| Crystal | Symmetry | Functional | Energy of mixing from MgSiO3 and MgGeO3 in the C2/m structure [meV/atom] |
|---|---|---|---|
| Mg2SiGeO6 | Cm | PBEsol | 11.56 |